Calculated properties

compound & symmetry & system & functional & remark & result \\
\hline
V2ZrSrO8 & P-3m1, trigonal & - & r2SCAN+D3(BJ) & doubtful & hole effective mass (harmonic mean over directions) 2.006 m_0 \\
ordered Ti0.5Zr1.5Ga & Fmm2, orthorhombic & - & DFT-PBEsol & without LO-TO splitting & highest-frequency Γ mode without LO–TO splitting 253 cm^-1 \\
SnAl2ZnAs4 & I-42m, tetragonal & - & DD-r2SCANH & - & calculated VBM–CBM gap 1.71 eV \\
Ca2IrRhN2 & Pmmm & - & DFT-HSE06 & - & cell volume per atom 16.4 Å3/atom \\
Al7P4Sb2As & P1, triclinic & - & DFT-PBEsol & - & hardness (Vickers, empirical estimate) 5.892 GPa; longitudinal wave velocity of the polycrystalline aggregate 6.198 km s⁻¹; v_t (polycrystal) 3.459 km s⁻¹; Debye temperature from elastic constants 403.4 K \\
GaIn4As4Sb & R3m, rhombohedral & in the unit cell of In4GaP4Sb & DFT-r2SCAN & without LO-TO splitting & highest-frequency Γ mode without LO–TO splitting 269 cm^-1 \\
TiVNb2N2 & Imm2 & - & DFT-HSE06 & - & DOS within ~0.2 eV of E_F 0.457 states/eV per atom \\
AgIrMo5Ti & Pmm2, orthorhombic & - & DFT (LDA) & - & DOS within ~0.2 eV of E_F 1.103 states/eV per atom \\